DFT results

At the DFT-r2SCAN level, a neutral Cu interstitial in MoSi3C4 in P3m1 (32-atom cell) shows a total magnetic moment per cell of 0.000 μ_B and a largest local magnetic moment (spin contribution) of 0.000 μ_B.

According to DFT-PBE, MgBe2Pb2S5 in C2/m, #12 has a formation enthalpy of -0.7 eV atom⁻¹.